Computed values

Ge2As2Se5 (P-3m1), electrons by r²SCAN+SOC (remark: The undoped crystal's own electrons and holes change the coefficient by 10 μV/K or more up to 10¹⁸ per cm³ at 600 K and up to 10¹⁹ at 900 K, and the second set's often at heavier doping and lower temperature too. Those values hang on the gap, and on giving electrons and holes the same relaxation time. r2SCAN usually makes a gap too narrow. HSE06 gives these bands a gap of 0.70 eV) => thermopower at 600 K for a doping level of 1e+18 cm⁻³ -258 uV/K, thermopower at 600 K for a doping level of 1e+19 cm⁻³ -377 uV/K, thermopower at 600 K for a doping level of 1e+20 cm⁻³ -197 uV/K, thermopower at 600 K for a doping level of 1e+21 cm⁻³ -100 uV/K
Cu2BeSiSe4 (I-42m) by r2SCAN => Fröhlich α (holes) 0.336, Eb (hole polaron) 16 meV, hole-polaron mass m_pol 0.64 m_0, average LO phonon energy 48 meV
CrZrO4 (P2/c), at 600 K by r²SCAN+U => frequency below which phonons contribute 50% of κL 100 cm^-1, frequency below which phonons contribute 90% of κL 371 cm^-1
Ag2CdSiTeS3 (Cm) by r2SCAN => static dielectric constant ε0 9.9
C8H8CaO8 (P-1), electron transport by HSE06+SOC => thermopower at 600 K for a doping level of 1e+18 cm⁻³ -667 uV/K, thermopower at 600 K for a doping level of 1e+19 cm⁻³ -469 uV/K, thermopower at 600 K for a doping level of 1e+20 cm⁻³ -275 uV/K, thermopower at 600 K for a doping level of 1e+21 cm⁻³ -108 uV/K
ZnC4N6 (Pnma), electrons by HSE06+SOC => thermopower at 900 K for a doping level of 1e+18 cm⁻³ -764 uV/K, thermopower at 900 K for a doping level of 1e+19 cm⁻³ -565 uV/K, thermopower at 900 K for a doping level of 1e+20 cm⁻³ -368 uV/K, thermopower at 900 K for a doping level of 1e+21 cm⁻³ -177 uV/K
LiTi2O4 (P2/m) by r²SCAN+U (remark: In frozen waves, with the same functional and other k-points, the mode nearest to the one at 513i cm⁻¹ lies at 491i, so that frequency is doubtful; In frozen waves, with the same functional and other k-points, the mode nearest to the one at 36 cm⁻¹ lies at 74, so that frequency is doubtful) => bulk modulus of elasticity 129 GPa
CaNiGe2O6 (C2/c) by r²SCAN+U => average phonon frequency of the Ca atoms 212 cm^-1, average phonon frequency of the Ni atoms 217 cm^-1, average phonon frequency of the Ge atoms 298 cm^-1, average phonon frequency of the O atoms 469 cm^-1
Sr3LaNb3O12 (R3) by r2SCAN => root mean square atomic displacement (O, ∥ c, 298 K) 0.104 Å, square root of the mean-square displacement (MSD) of O along an axis normal to c at 298 K 0.097 Å
Li2(OH)I (Pnma) by r2SCAN => rms displacement u_rms of Li along [100] at T = 298 K 0.180 Å, rms displacement of Li along the b axis at 298 K 0.142 Å, root mean square atomic displacement (Li, ∥ c, 298 K) 0.217 Å, rms displacement u_rms of O along [100] at T = 298 K 0.172 Å, rms displacement of O along the b axis at 298 K 0.137 Å, root mean square atomic displacement (O, ∥ c, 298 K) 0.158 Å
NaBa3NbO6 (R-3c) by r2SCAN => phonon contribution to the Helmholtz free energy (T = 50 K) 48 meV atom⁻¹, phonon contribution to the Helmholtz free energy (T = 100 K) 45 meV atom⁻¹, phonon contribution to the Helmholtz free energy (T = 200 K) 31 meV atom⁻¹, phonon contribution to the Helmholtz free energy (T = 298 K) 8 meV atom⁻¹, phonon contribution to the Helmholtz free energy (T = 600 K) -103 meV atom⁻¹, phonon contribution to the Helmholtz free energy (T = 1000 K) -307 meV atom⁻¹
SeO2 (P212121) by r²SCAN and r²SCAN+rVV10 (remark: signs depend on the cell's orientation) => Pockels coefficient r63 7.92 pm/V, Pockels coefficient r41 7.51 pm/V, Pockels coefficient r52 3.21 pm/V
NdAg2In (Fm-3m) by r2SCAN => rms Fermi velocity 0.71 ×10⁶ m/s, ω_log 6.4 meV, coupling-weighted RMS phonon energy 9.1 meV, Eliashberg function moment 2∫ω α²F(ω) dω 37 meV², phonon energy at which the cumulative electron-phonon coupling λ(ω) reaches half its total 5.7 meV, maximum phonon energy 18 meV
rock-salt ScSb by r2SCAN => energy below which phonons contribute half of the electrical resistivity at 77 K 13 meV
SmN (Fm-3m), holes by r²SCAN+SOC (remark: The undoped crystal's own electrons and holes change the coefficient by 10 μV/K or more up to 10¹⁹ per cm³ at 300 K, up to 10²⁰ at 600 K and up to 10²⁰ at 900 K, and the second set's often at heavier doping and lower temperature too. Those values, of which some even have their sign reversed, hang on the gap, and on giving electrons and holes the same relaxation time. r2SCAN usually makes a gap too narrow. In the DFT code and without spin-orbit coupling, HSE06 gives these bands a gap of 0.65 eV) => (PF/τ)_max (300 K) 28 ×10¹⁰ W/(m K² s), (PF/τ)_max (600 K) 93 ×10¹⁰ W/(m K² s), (PF/τ)_max (900 K) 160 ×10¹⁰ W/(m K² s)
PrVO4 (I41/amd), at 300 K by r2SCAN => frequency below which phonons contribute 50% of κL 62 cm^-1, frequency below which phonons contribute 90% of κL 162 cm^-1